Within DFT-r2SCAN, TaAuAl (P4/nmm, tetragonal) is found to have an absolute value of the nuclear quadrupole coupling constant of aluminum of 3.49 MHz and a max. NQR freq. (Al) of 1.05 MHz.

Ru2GaB (Cmcm, orthorhombic) was studied in DFT-r2SCAN, where its absolute value of the nuclear quadrupole coupling constant of gallium equals 3.68 MHz, its max. NQR freq. (Ga) equals 2.10 MHz, its main component Vzz of the EFG tensor at B equals -0.38 ×10²¹ V/m², its EFG asymmetry parameter η at the B site equals 0.34, its absolute value of the nuclear quadrupole coupling constant of boron equals 0.373 MHz and its max. NQR freq. (B) equals 0.190 MHz.

Within DFT-r2SCAN, Na2TaVSe4 (P-6m2, hexagonal) is found to have an absolute value of the nuclear quadrupole coupling constant of tantalum of 762 MHz, a max. NQR freq. (Ta) of 163 MHz, a main component Vzz of the EFG tensor at V of 3.34 ×10²¹ V/m², an EFG asymmetry parameter η at the V site of 0.66, an absolute value of the nuclear quadrupole coupling constant of vanadium of 4.20 MHz and a max. NQR freq. (V) of 0.858 MHz.

MoCrAs3 (C2/m) was studied in DFT-r2SCAN, where its absolute value of the nuclear quadrupole coupling constant of chromium equals 12.8 MHz and its max. NQR freq. (Cr) equals 6.52 MHz.

Within DFT-r2SCAN, CaCu2In9 (I41/amd, tetragonal) is found to have an absolute value of the nuclear quadrupole coupling constant of copper of 11.8 MHz and a max. NQR freq. (Cu) of 6.56 MHz.

Within DFT-r2SCAN, ScVRu2 (P4/mmm, tetragonal) is found to have an absolute value of the nuclear quadrupole coupling constant of vanadium of 0.160 MHz, a max. NQR freq. (V) of 0.034 MHz, a main component Vzz of the EFG tensor at Ru of 2.68 ×10²¹ V/m², an EFG asymmetry parameter η at the Ru site of 0.53, an absolute value of the nuclear quadrupole coupling constant of ruthenium of 29.8 MHz and a max. NQR freq. (Ru) of 8.50 MHz.

Within DFT-r2SCAN, Y3RhPt2In3 (P-62m, hexagonal) is found to have an absolute value of the nuclear quadrupole coupling constant of indium of 25.2 MHz and a max. NQR freq. (In) of 4.16 MHz.

Within DFT-r2SCAN, BaAuO2 (P63/mmc, hexagonal) is found to have an absolute value of the nuclear quadrupole coupling constant of oxygen of 2.85 MHz and a max. NQR freq. (O) of 0.855 MHz.